[r2SCAN meta-GGA] wurtzite aluminium nitride, O substituting for N paired with B substituting for Al, charge +1, Cs symmetry, local vibrational mode: the 2nd highest of 2 (remark: may lie within the host's longitudinal optical band): harmonic vibrational frequency = 951 cm-1, harmonic LVM frequency for ¹⁰B instead of ¹¹B at the defect B site = 979 cm-1
[r²SCAN on r²SCAN+rVV10 geometries] pristine ruthenium (0001) substrate, surface Ru atom (bonded to 9 Ru, and to In of the adsorbate; level with the adsorbate-free surface's top heavy atom; one of 3 alike) beside reacted InCl3 (split into ClIn (on Ru) and 2 × Cl (on Ru)), surface coverage 0.99 nm⁻² (remark: other products may be lower): Ru Bader charge (ground state) = -0.16 e, Ru Bader charge (core-hole state, incl. hole charge) = -0.43 e, initial-state ΔBE(Ru 3d5/2) range across like atoms (max − min) = 0.07 eV
[RPBE//r²SCAN+rVV10] α-cristobalite SiO2(101) slab terminated by 4.9 single Si–OH groups per nm² of surface, etch step (*CH2)2(*O)SiF + HF(g) → (*CH2)2SiF2 + *OH (HF breaking the Si-O back bond; CH2 in place of two of the site's O neighbours), cell area 1.63 nm² (remark: r2SCAN+rVV10 missed its lab check on barriers): E_a (from the adsorbed state) = 1.99 eV, ΔE‡ measured from the separated reactants = 1.63 eV, energy barrier for the reverse reaction = 1.43 eV
[r²SCAN-D4//ωB97X-D3(BJ)] the gas-phase dissociative electron attachment e⁻ + TiCpH → TiCp⁻ + H (remark: not checked against measurements; a ground state's spin is unsure; an electronic state is unsure): E_th (thermochemical, 0 K) = 2.69 eV
[optB88-vdW//rev-vdW-DF2] SiHCH3_ads on tungsten (110) (remark: the same calculation in rev-vdW-DF2 missed its lab check; some starts fell apart, so it may be short-lived): formation energy referenced to gas-phase CH4, SiH4 and H2 = -1.68 eV
[scalar-relativistic r²SCAN] isolated neutral Li–Os atom pair, lowest state found, V(r)/(Z_1Z_2e²/4πε_0r) (remark: not checked against measurements): screening function at r = 0.125 Å = 0.361, screening function at r = 0.15 Å = 0.308, screening function at r = 0.2 Å = 0.227, screening function at r = 0.25 Å = 0.172, screening function at r = 0.3 Å = 0.135, screening function at r = 0.35 Å = 0.108
[PBEsol at r²SCAN's lattice] sinoite (disilicon dinitride oxide), H at an interstitial site paired with P substituting for Si, charge -2, C1 symmetry, local vibrational mode: the highest of 2, mainly a stretch of N-H (remark: may depend on the cell's size and k-points; rough, as the stretch pulls hard on its neighbours): harmonic vibrational frequency = 1881 cm-1
[rev-vdW-DF2] decomposition of Ni(CH2CHCH2)* to Ni(CH2CHCH)* + H* over Al/Ni-terminated NiAl(110) in the presence of coadsorbed Al(CH3) (6.4 nm⁻²), supercell area of 0.94 nm² (remark: this method missed its lab check on clean surfaces' barriers; the layer rearranges into a higher form than its reference, and a lower one may exist; an adsorbed state may be short-lived): reverse activation barrier from the separately adsorbed products = 0.10 eV
[transition-state theory on optB88-vdW//r²SCAN+rVV10] Si(100)-(2×1) with two H per dimer, one on each dimer atom, reaction B2H6 → B2H5* + H* (opening one of the surface's Si-Si bonds), at a gas pressure of 10 Pa, in a 1.18 nm² simulation cell (remark: r2SCAN+rVV10 missed its lab check on sticking probabilities; a lower path may exist; with estimated vibrations): log10 of the surface reaction rate constant relative to the adsorbed state, k in s⁻¹, T = 250 °C = -14.5
[RPBE on r²SCAN+rVV10 geometries] orthorhombic (Pca2_1) Hf0.5Zr0.5O2(001) ferroelectric capacitor with W(110) electrodes at zero bias, 8 cation planes thick, ordered alloy, bcc W strained to fit the film, abrupt single-domain model, polarization counted from cubic fluorite, with Al in place of all the outermost cations and 1/2 O removed for each outermost cation at its top interface, at the top electrode (remark: the same calculation in r2SCAN+rVV10 missed its lab check; includes any change in the interface's bonding): switching-induced shift of the electron injection barrier (P away from minus toward the electrode) = 0.86 eV
[B2GP-PLYP-D3(BJ)//ωB97X-D3(BJ)] gas-phase bond fission of C6HF5 yielding C6F5 + H, parent molecule: pentafluorobenzene (remark: not checked against measurements): ΔE_diss(0 K) = 5.07 eV
[PBE0-D3(BJ)//ωB97X-D3(BJ)] the gas-phase dissociative electron attachment e⁻ + SiF3(NCO) → SiF2(NCO) + F⁻ (remark: not checked against measurements): E_th (thermochemical, 0 K) = 3.51 eV
[r²SCAN (VASP)] gallium monoarsenide (space group F-43m), Tl solute atom at an Ga lattice site, coherent TB on (111),, rotational twin, defect charge q = 0 (remark: not checked against measurements): ΔE_seg (site adjacent to the fault plane, nearest position, negative = segregation favored) = -0.035 eV
[B3LYP-D4/C-PCM with 12 explicit outer waters] Ba(C5H7O2)(H2O)6⁺ (aq), dodecahedral, singlet, ligand bound by 2 carbonyl O; ligand, in any protonation state: acetylacetonate: mean bond length from Ba to the ligand's carbonyl O = 2.748 Å, Ba–water bond distance (avg.) = 2.877 Å, number of solute–outer water hydrogen bonds with the solute as donor = 10, number of hydrogen bonds accepted from outer-sphere water molecules = 7
[optB88-vdW//rev-vdW-DF2] SiH3_ads on molybdenum (321) (remark: the same calculation in rev-vdW-DF2 missed its lab check): formation energy ΔE_f with respect to gaseous SiH4 and H2 = -2.24 eV
[r²SCAN+rVV10] amorphous Si42C10O64 cell representing H-free SiOC with 9 at.% C, one Xe atom, passing through a ring of 9 Si and 9 O at one periodic cell's bottleneck, centred 2.46 Å from the nearest atom of the undisturbed structure, closest contact 2.73 Å between Xe of the gas and O of the glass (remark: the glass is a bond-switching model): jump length across the barrier = 6.7 Å, maximum displacement of any glass atom between the initial and final states of the hop = 0.1 Å, ΔE‡ for that one hop from the shallower to the deeper site (coarser settings) = 1.10 eV, E_m of that single hop from its lower-energy site (coarser settings) = 1.84 eV
[r²SCAN-D4/SMD//B3LYP-D4] cleavage of the Ge–Si bond by aqueous HF2⁻ in the Ge(GeH3)(SiH3)(OH)-SiH3 cluster model of SiGe, direct reaction in 1 M etchant without forming an adduct, 3 extra explicit solvent waters (remark: this method missed its lab check; rough, as its top isn't a saddle; ωB97M-V's barriers for Ge and SiGe are far above those from measured etch rates): free energy of activation ΔG_act (25 °C, max. rise from reactants or any prior minimum) = 142.2 kJ mol⁻¹, base-10 logarithm of the per-bond Eyring rate in s⁻¹ at 25 °C and an etchant concentration of 1 mol L⁻¹ = -12.1
[CCSD(T)//PBE0-D3(BJ)] gas-phase reaction CoCp(C4H6) → Co(C4H6) + Cp, C4H6: butadiene (remark: not checked against measurements; a ground state's spin is unsure; a large T1 diagnostic): reaction enthalpy for bond cleavage at 298 K = 475.4 kJ mol⁻¹
[rev-vdW-DF2] bare monoclinic HfO2(001) substrate, ordered monolayer of the alcohol C8H18O (R-OH → RO* + H*, R = octyl, H* on a surface anion), 3.79 × 10¹⁴ molecules/cm², 1 per cell (remark: this kind of calculation missed its lab check): film thickness from the topmost atom of the uncoated substrate to the topmost atom of the monolayer, ignoring hydrogen = 7.5 Å
[r2SCAN meta-GGA] Si dangling bond (backed by two Si and one O) with added H near the interface of HfO2/nitrided SiO2 on Si(001), 0.4 Å deep in Si, interface 4, bottom Si(001)/SiO2 interface (remark: one site in one model; a lower structure may be missing; the same calculation in HSE06 missed its lab check): energy required to remove the H atom to a free neutral atom at fixed defect charge 0 = 3.66 eV, binding energy referenced to a single H atom in vacuum (p-type limit with E_F at the Si VBM, positive for exothermic binding) = 3.66 eV, dissociation energy to release a free H atom with the Fermi level at midgap of Si (positive if bound) = 3.66 eV, dissociation energy to release a free H atom with the Fermi level at the CBM of Si (positive if bound) = 3.66 eV
[HISS] N on O's site in amorphous In-Ga-Zn oxide (In:Ga:Zn = 2:1:2), at an O site originally bonded to Ga at 1.82 Å, In at 2.17 Å, In at 2.27 Å, In at 2.31 Å, Fermi level at the conduction band minimum, against ½N2 and ½O2 (remark: a learned potential made the glass; not checked against measurements, and a related check on crystals missed; one site in one model): energy required to form the defect in charge state +1 = 6.38 eV, energy required to form the defect in charge state -1 = 3.26 eV
[r²SCAN+rVV10] Ti-doped polar orthorhombic ZrO2 (Pca2₁) with Ti on 6.25% of cation sites, epitaxial constraint: polar phase (111), biaxial strain 0%, orientation of lowest energy for this phase, 1 SQS, Zr30Ti2O64: mean net Bader charge of Ti = 2.35 e, mean net Bader charge of Zr = 2.69 e, mean net Bader charge of O = -1.33 e
[r²SCAN+rVV10] N-substituted TiO2 (rutile phase, 2 N replacing O, 1 O vacancy, 8 f.u. cell), minimum-energy arrangement among those tried, cell and ions relaxed to zero stress, Imm2, a ≤ b along the undistorted rutile axes (remark: not checked against measurements): unit cell parameter a = 4.607 Å, lattice parameter b = 4.607 Å, unit cell parameter c = 2.994 Å, volume per formula unit = 31.76 Å³, maximum lattice angle deviation from 90° = 1.8 °
[ωB97X-D3(BJ)] gas-phase protolysis Ru(dmpd)2 + HCl → Ru(dmpd)Cl + Hdmpd, Hdmpd: 2,4-dimethyl-1,3-pentadiene, dmpd: 2,4-dimethylpentadienyl: length of the newly formed H–C bond in the second product = 1.10 Å, MBO of the newly formed H–C bond in product 2 = 0.96